{"formula": "C9H13ClN2O5", "sg": "P-1", "xc": "r2SCAN+rVV10", "electrons per atom (filled shells, N 2p)": 3.6, "band centre from the valence band top (filled shells, N 2p) [eV]": -5.77, "electrons per atom (filled shells, Cl 3p)": 1.4, "band centre from the valence band top (filled shells, Cl 3p) [eV]": -7.33}
{"formula": "ordered Ba0.5Ca0.5CuP", "sg": "P-3m1", "xc": "r2SCAN", "electrons per atom (filled shells, Ba 5p)": 6.0, "band centre from the Fermi level (filled shells, Ba 5p) [eV]": -13.95, "electrons per atom (filled shells, Cu 3d)": 9.8, "band centre from the Fermi level (filled shells, Cu 3d) [eV]": -3.31, "electrons per atom (filled shells, P 3p)": 4.7, "band centre from the Fermi level (filled shells, P 3p) [eV]": -3.10}